Calculated properties

rev-vdW-DF2 predicts that trigonal ordered Si<sub>1.5</sub>Ge<sub>0.5</sub>C in P3m1 (at 1 GPa) has a volume change of -1.432 %.
PBE predicts that YScSi2O7 in C2 has a conduction-band effective mass of 1.88 mₑ.
rev-vdW-DF2 gives BN in Fmm2 (+0.75% biaxial strain in the (010) plane) a calculated E<sub>gap</sub> of 3.31 eV. Experiment gives unstrained BN (hexagonal, P63/mmc) a band gap of 6.0 eV (direct).
PET-OMat-S (machine-learned potential) gives monoclinic Fe<sub>4</sub>Ni in C2/m (+3% biaxial strain in the (100) plane) a mean atomic volume of 11.6 Å^3/atom.